Calculated properties

According to r2SCAN+rVV10, hexagonal InMo2NbS6 (P-62m) has a total magnetic moment per atom of 0.00 μ_B/atom.